- LiVS$_2$ (space group R-3m): r²SCAN+rVV10 with independent particles and HSE06's gap, where absorption reaches 1 per μm (remark: by direct transitions alone, 0.07 eV above the indirect gap) photon energy at which the absorption coefficient reaches 1 μm⁻¹ 1.60 eV
- GaSe (space group I4/mcm): r²SCAN with independent particles and HSE06's gap, where absorption reaches 1 per μm (remark: 1.45 eV above the gap) photon energy at which the absorption coefficient reaches 1 μm⁻¹ 1.95 eV
- LaZn$_2$NbN$_4$ (space group I-42m): r²SCAN with independent particles and HSE06's gap, where absorption reaches 1 per μm (remark: by direct transitions alone, 1.06 eV above the indirect gap) photon energy at which the absorption coefficient reaches 1 μm⁻¹ 3.55 eV
- AlCr12Rh7O48 (space group R3), gap: HSE06, wavelength: 589, thickness: 30: r²SCAN+U with independent particles and HSE06's gap, where absorption reaches 1 per μm (remark: by direct transitions alone, 0.04 eV above the indirect gap) photon energy at which the absorption coefficient reaches 1 μm⁻¹ 2.29 eV
- Sc$_2$WO$_6$ (space group P2/c), gap: HSE06, wavelength: 589, thickness: 500: r²SCAN with independent particles and HSE06's gap, where absorption reaches 1 per μm (remark: by direct transitions alone, 0.07 eV above the indirect gap) photon energy at which the absorption coefficient reaches 1 μm⁻¹ 4.79 eV
- GeS (space group C2/m): r²SCAN+D4 with independent particles and HSE06's gap, where absorption reaches 1 per μm (remark: by direct transitions alone, 0.63 eV above the indirect gap) photon energy at which the absorption coefficient reaches 1 μm⁻¹ 2.11 eV
- MnCrNbO$_6$ (space group P312), gap: HSE06, wavelength: 193, thickness: 500: r²SCAN with independent particles and HSE06's gap, where absorption reaches 1 per μm (remark: by direct transitions alone, 0.11 eV above the indirect gap) photon energy at which the absorption coefficient reaches 1 μm⁻¹ 2.66 eV
- Cd$_2$AsI (space group P-4m2): r²SCAN+rVV10 with independent particles and HSE06's gap, where absorption reaches 1 per μm photon energy at which the absorption coefficient reaches 1 μm⁻¹ 1.47 eV